Simulation summary

formula, space group, case, theory, remark, result
MoSSe, P3m1, -, GFN1-xTB (tight binding), doubtful: it relaxed to a cell whose proportions differ from the given one's by over 8%, V/N 19.0 Å³/atom
TiTaRuCu, F-43m, at 6 GPa, MACE-MPA-0 (machine-learned potential), -, V/N 14.7 Å³/atom
HgPtAs, P4/nmm, at 1.5 GPa, DFT-PBEsol, doubtful, D(E) averaged from about 0.2 eV below to about 0.2 eV above E_F 0.433 states/eV per atom
Ag₂CoSn, Pm, -, SevenNet-0 (machine-learned potential), doubtful: it relaxed to a cell whose proportions differ from the given one's by over 8%, wavenumber of the lowest-lying optical phonon at the Brillouin zone centre (negative if imaginary) 31.90 cm⁻¹